Calculated properties

At the DFT-PBEsol level, trigonal Zr3Mo4CrN8 in #156 (ε_[0001] = -0.8%, uniaxial) (remark: doubtful) shows a computed band-gap energy of 0.00 eV. At the DFT-PBEsol level, rhombohedral MnSe in #166 shows a net magnetic moment μ of 0.00 μB per atom. At the GFN1-xTB (tight binding) level, monoclinic SnSi2Ge3 in #8 (Cm ordered phase) shows a volume of 24.5 A^3/atom. According to DFT (LDA), a sheet of Ti2S3Se (+2% uniaxial strain along a shortest lattice vector, other dimensions held) has an ionization energy of 6.51 eV.